DFT results

The point defect Zr_Ta (site 2 of 2) in tetragonal Ta₃W₄Mo in P4/mmm (1-in-12 replacement) was studied in HSE06, where its substitution energy equals 1.07 eV.
The point defect Zr_Y (14-fold site) in hexagonal Y₆PdIn₂ in P6̄2m (1-in-18 replacement) was studied in rev-vdW-DF2 (remark: doubtful: it includes the strain energy of another functional's geometry), where its substitution energy equals 0.42 eV.
The point defect Si_Ge in tetragonal ScZn₂Ge in P4/mmm (1-in-8 replacement) was studied in SOGGA (remark: doubtful: it includes the strain energy of another functional's geometry), where its substitution energy equals 0.07 eV.
Within MACE-MPA-0 (machine-learned potential), the point defect Mo_Ta in hexagonal TaC in P6₃/mmc (1-in-18 replacement) is found to have a substitution energy of 0.40 eV.